DFT results

ZnLuAlS$_{4}$ in I$\bar{4}$; PBEsol; bulk modulus B$_{0}$ 29 GPa
Y$_{2}$SnTe$_{4}$ in Cm, 2 GPa; PBEsol (remark: doubtful: the gap is so narrow that the bands may be inverted); m$_{e}$* 0.28 m0
Ti6NiPt in Pm-3; r²SCAN+rVV10; ΔH$_{f}$ -0.43 eV per atom
CsIrF6 in R-3m, -0.75% uniaxial strain along [0001]; r2SCAN; spin polarisation in the vicinity of the Fermi level -100 %; max. atomic spin moment m$_{s}$ 1.295 Bohr magnetons; σ$_{uniaxial}$ (tensile > 0) -0.273 GPa
CsKReBr$_{6}$ in F$\bar{4}$3m; PET-OMat-S (machine-learned potential) (remark: not the ground state); cell volume per atom 35.9 A^3/atom
CoAg2Cu3 in P3m1; PBEsol; cell volume per atom 13.2 A^3/atom
4Hb-TaSe2 in P63/mmc, +2.4% biaxial strain in the (10-10) plane; r2SCAN; DOS near E$_{F}$ (about ±0.4 eV) 0.542 states/eV per atom
Al5PAs3Sb in Imm2, Imm2 order with 20% unlike pairs; HSE06; cell volume per atom 23.6 A^3/atom
In$_{3}$GaTe$_{4}$ in Pmmm; PBEsol; DOS near E$_{F}$ (about ±0.2 eV) 0.444 states/eV per atom
Na$_{2}$La$_{2}$AsCl$_{5}$ in I4/mmm; HSE06+D3(BJ); calculated smallest direct gap 0.527 eV
In$_{2}$Si$_{2}$O$_{7}$ in Fd$\bar{3}$m, [001], [110] shear strain component = +3.6%; r2SCAN; m$_{e}$* 0.30 m0
WS$_{2}$ in P$\bar{6}$m2; r²SCAN+D3(BJ); m$_{e}$* 0.57 m0